Simulation summary

A Wᵢ center in GeSi₃ (space group P4̄m2) (an ordered alloy) was studied in r2SCAN (remark: may be far off, from a poor partition), where its Bader charge of the W atom in charge state 0 equals 0.07 e. A W_{Sn} center in alpha-SnO (space group P4/nmm) was studied in r2SCAN+rVV10, where its Bader charge of the W atom in charge state +2 equals 2.05 e.